Co4Fe3MnNi8 (space group Pmm2), copper substitutional on nickel (site 1 of 8), 12.5% Cu doping by LDA -> electronic density of states near the Fermi level (within about 0.4 eV) 1.081 states/eV per atom, near-EF spin polarization -16.96 %, net magnetic moment of the simulation cell (spin only) 20.77 μB, maximum local spin moment 2.945 μB
Al2As3In4P3 (space group R3), zinc substitutional on aluminum (site 2 of 2), 1/4 substitution by r²SCAN -> cell length a 7.103 angstrom, unit-cell parameter c 20.58 angstrom, mean dopant-site bond length (CN = 4) 2.438 angstrom, ΔV_atom/V_atom -0.433 %